DFT results

| Compound | Symmetry | Theory | Result | observed |
|---|---|---|---|---|
| AlIrCl6 | C2 | r2SCAN+rVV10 shifted to the HSE06 gap | long-wavelength refractive index 1.97; high-frequency dielectric constant 3.90; real refractive index (589 nm) 2.02; zero-frequency electronic birefringence Δn(0) 0.089; birefringence (λ = 589 nm) 0.103; νd 28 | - |
| wolframite-type InVO4 | P2/c | r2SCAN shifted to the HSE06 gap | long-wavelength refractive index 2.42; high-frequency dielectric constant 5.85; real refractive index (589 nm) 2.57; zero-frequency electronic birefringence Δn(0) 0.187; birefringence (λ = 589 nm) 0.234; νd 12 | - |
| Ti4O7 | C2/m | r2SCAN+U shifted to the HSE06 gap | long-wavelength refractive index 2.12; high-frequency dielectric constant 4.48; real refractive index (589 nm) 2.27; zero-frequency electronic birefringence Δn(0) 0.023; birefringence (λ = 589 nm) 0.119; optical absorption edge at 1 μm⁻¹ (direct transitions only) 2.36 eV | - |
| InCr5S8 | P1 | r2SCAN shifted to the HSE06 gap | long-wavelength refractive index 3.23; high-frequency dielectric constant 10.4; real refractive index (589 nm) 4.09; zero-frequency electronic birefringence Δn(0) 0.250; birefringence (λ = 589 nm) 0.246; optical absorption edge at 1 μm⁻¹ (direct transitions only) 1.78 eV | - |
| monoclinic CuGaF6 | #12 | r2SCAN+rVV10 shifted to the HSE06 gap | long-wavelength refractive index 1.67; high-frequency dielectric constant 2.78; real refractive index (589 nm) 1.72; zero-frequency electronic birefringence Δn(0) 0.140; birefringence (λ = 589 nm) 0.163; νd 17 | - |
| triclinic C12H8O4N2 | #2 | r2SCAN+rVV10 shifted to the HSE06 gap | long-wavelength refractive index 1.90; high-frequency dielectric constant 3.62; real refractive index (589 nm) 2.00; zero-frequency electronic birefringence Δn(0) 0.710; birefringence (λ = 589 nm) 0.875; optical absorption edge at 1 μm⁻¹ (direct transitions only) 3.62 eV | - |
| Be3(AsO4)2·2H2O | C2/c | r2SCAN shifted to the HSE06 gap | long-wavelength refractive index 1.61; high-frequency dielectric constant 2.59; real refractive index (589 nm) 1.62; zero-frequency electronic birefringence Δn(0) 0.018; birefringence (λ = 589 nm) 0.018; νd 68 | - |
| monoclinic K5Y2Si4O13F | #11 | r2SCAN shifted to the HSE06 gap | long-wavelength refractive index 1.61; high-frequency dielectric constant 2.58; real refractive index (589 nm) 1.62; zero-frequency electronic birefringence Δn(0) 0.020; birefringence (λ = 589 nm) 0.021; νd 65 | - |
| Tl2DyHoSe4 | P2/m | r2SCAN+rVV10 shifted to the HSE06 gap | long-wavelength refractive index 2.73; high-frequency dielectric constant 7.45; real refractive index (589 nm) 2.97; zero-frequency electronic birefringence Δn(0) 0.099; birefringence (λ = 589 nm) 0.127; optical absorption edge at 1 μm⁻¹ (direct transitions only) 2.93 eV | - |
| α-TiNBr | Pmmn | r2SCAN+rVV10 shifted to the HSE06 gap | long-wavelength refractive index 2.69; high-frequency dielectric constant 7.22; real refractive index (589 nm) 2.83; zero-frequency electronic birefringence Δn(0) 0.543; birefringence (λ = 589 nm) 0.578; optical absorption edge at 1 μm⁻¹ (direct transitions only) 1.60 eV | - |
| orthorhombic BaPdP2O7 | #62 | r2SCAN shifted to the HSE06 gap | long-wavelength refractive index 1.75; high-frequency dielectric constant 3.08; real refractive index (589 nm) 1.79; zero-frequency electronic birefringence Δn(0) 0.075; birefringence (λ = 589 nm) 0.086; optical absorption edge at 1 μm⁻¹ (direct transitions only) 4.74 eV | - |
| triclinic RbAsClF3 | #2 | r2SCAN shifted to the HSE06 gap | long-wavelength refractive index 1.63; high-frequency dielectric constant 2.67; real refractive index (589 nm) 1.66; zero-frequency electronic birefringence Δn(0) 0.133; birefringence (λ = 589 nm) 0.150; νd 35 | - |
| triclinic PuBr3F | #1 | r2SCAN+rVV10 shifted to the HSE06 gap | long-wavelength refractive index 2.10; high-frequency dielectric constant 4.40; real refractive index (589 nm) 2.12; zero-frequency electronic birefringence Δn(0) 0.236; birefringence (λ = 589 nm) 0.213; optical absorption edge at 1 μm⁻¹ (direct transitions only) 1.57 eV | - |
| orthorhombic KCuF5 | #71 | r2SCAN shifted to the HSE06 gap | long-wavelength refractive index 2.19; high-frequency dielectric constant 4.82; real refractive index (589 nm) 2.76; zero-frequency electronic birefringence Δn(0) 0.945; birefringence (λ = 589 nm) 1.956; optical absorption edge at 1 μm⁻¹ (direct transitions only) 2.66 eV | - |
| orthorhombic ordered Sr0.25Ca0.75Se | #65 | r2SCAN+rVV10 shifted to the HSE06 gap | long-wavelength refractive index 2.23; high-frequency dielectric constant 4.98; real refractive index (589 nm) 2.34; zero-frequency electronic birefringence Δn(0) 0.001; birefringence (λ = 589 nm) 0.001; νd 15 | - |
| RbPdScCl6 | P312 | r2SCAN+rVV10 shifted to the HSE06 gap | long-wavelength refractive index 1.78; high-frequency dielectric constant 3.16; real refractive index (589 nm) 1.83; zero-frequency electronic birefringence Δn(0) 0.043; birefringence (λ = 589 nm) 0.056; νd 19 | - |
| cubic TaIrSi | #216 | r2SCAN shifted to the HSE06 gap | long-wavelength refractive index 3.81; high-frequency dielectric constant 14.5; real refractive index (589 nm) 4.44; optical absorption edge at 1 μm⁻¹ (direct transitions only) 2.25 eV; calculated optical absorption onset relative to Eg 0.79 eV; optical absorption edge at 10 μm⁻¹ (direct transitions only) 2.58 eV | - |
| monoclinic KMg2MoF8 | #12 | r2SCAN+U shifted to the HSE06 gap | long-wavelength refractive index 1.45; high-frequency dielectric constant 2.10; real refractive index (589 nm) 1.46; zero-frequency electronic birefringence Δn(0) 0.006; birefringence (λ = 589 nm) 0.006; νd 72 | - |
| SrMg2I6 | C2/m | r2SCAN shifted to the HSE06 gap+SOC | long-wavelength refractive index 1.99; high-frequency dielectric constant 3.95; real refractive index (589 nm) 2.05; zero-frequency electronic birefringence Δn(0) 0.036; birefringence (λ = 589 nm) 0.042; νd 23 | - |
| orthorhombic ordered SrTe0.5Se2.5 | #18 | r2SCAN+rVV10 shifted to the HSE06 gap | long-wavelength refractive index 3.74; high-frequency dielectric constant 14.0; real refractive index (589 nm) 4.07; zero-frequency electronic birefringence Δn(0) 0.620; birefringence (λ = 589 nm) 1.104; optical absorption edge at 1 μm⁻¹ (direct transitions only) 0.78 eV | - |
| tetragonal SrCaSi | #129 | r2SCAN shifted to the HSE06 gap | long-wavelength refractive index 3.16; high-frequency dielectric constant 9.96; real refractive index (589 nm) 3.24; zero-frequency electronic birefringence Δn(0) 0.037; birefringence (λ = 589 nm) 0.038; optical absorption edge at 1 μm⁻¹ (direct transitions only) 0.98 eV | - |
| trigonal Cs2SeO3 (caesium selenite) | #164 | r2SCAN shifted to the HSE06 gap | long-wavelength refractive index 1.68; high-frequency dielectric constant 2.81; real refractive index (589 nm) 1.70; zero-frequency electronic birefringence Δn(0) 0.073; birefringence (λ = 589 nm) 0.078; νd 40 | - |
| trigonal BaCdNiF6 | #163 | r2SCAN+U shifted to the HSE06 gap | long-wavelength refractive index 1.50; high-frequency dielectric constant 2.24; real refractive index (589 nm) 1.51; zero-frequency electronic birefringence Δn(0) 0.009; birefringence (λ = 589 nm) 0.010; νd 71 | - |
| monoclinic BiCuF6 | #12 | r2SCAN+rVV10 shifted to the HSE06 gap | long-wavelength refractive index 1.97; high-frequency dielectric constant 3.86; real refractive index (589 nm) 2.11; zero-frequency electronic birefringence Δn(0) 0.288; birefringence (λ = 589 nm) 0.444; νd 6.8 | - |
| monoclinic RbKMnBr4 | #11 | r2SCAN+U+rVV10 shifted to the HSE06 gap | long-wavelength refractive index 1.70; high-frequency dielectric constant 2.88; real refractive index (589 nm) 1.73; zero-frequency electronic birefringence Δn(0) 0.014; birefringence (λ = 589 nm) 0.014; νd 33 | - |
| orthorhombic Ra2La2Fe4O11 | #65 | r2SCAN+U shifted to the HSE06 gap | long-wavelength refractive index 2.21; high-frequency dielectric constant 4.87; real refractive index (589 nm) 2.29; zero-frequency electronic birefringence Δn(0) 0.018; birefringence (λ = 589 nm) 0.022; νd 18 | - |
| monoclinic NaLiSnSe2 | #12 | r2SCAN+rVV10 shifted to the HSE06 gap | long-wavelength refractive index 2.52; high-frequency dielectric constant 6.37; real refractive index (589 nm) 2.87; zero-frequency electronic birefringence Δn(0) 0.170; birefringence (λ = 589 nm) 0.252; optical absorption edge at 1 μm⁻¹ (direct transitions only) 1.93 eV | - |
| RaMn(CO3)F2 | P63/m | r2SCAN+U shifted to the HSE06 gap | long-wavelength refractive index 1.67; high-frequency dielectric constant 2.78; real refractive index (589 nm) 1.68; zero-frequency electronic birefringence Δn(0) 0.094; birefringence (λ = 589 nm) 0.099; νd 66 | - |
| monoclinic K3Ca2NpO6 | #12 | r2SCAN shifted to the HSE06 gap | long-wavelength refractive index 1.79; high-frequency dielectric constant 3.19; real refractive index (589 nm) 1.81; zero-frequency electronic birefringence Δn(0) 0.055; birefringence (λ = 589 nm) 0.061; νd 39 | - |
| cubic Rb2SiF6 (rubidium silicofluoride) | #225 | r2SCAN shifted to the HSE06 gap | long-wavelength refractive index 1.38; high-frequency dielectric constant 1.91; real refractive index (589 nm) 1.39; νd 130; optical absorption edge at 1 μm⁻¹ (direct transitions only) 10.23 eV; calculated optical absorption onset relative to Eg 0.66 eV | refractive index = 1.3534 (at 589 nm) |
| Li3TbEr2Se6 | C2/m | r2SCAN shifted to the HSE06 gap | long-wavelength refractive index 2.47; high-frequency dielectric constant 6.08; real refractive index (589 nm) 2.63; zero-frequency electronic birefringence Δn(0) 0.110; birefringence (λ = 589 nm) 0.150; optical absorption edge at 1 μm⁻¹ (direct transitions only) 3.56 eV | - |
| rhombohedral Mg2HfSnO6 | #146 | r2SCAN shifted to the HSE06 gap | long-wavelength refractive index 1.88; high-frequency dielectric constant 3.53; real refractive index (589 nm) 1.91; zero-frequency electronic birefringence Δn(0) 0.030; birefringence (λ = 589 nm) 0.031; νd 47 | - |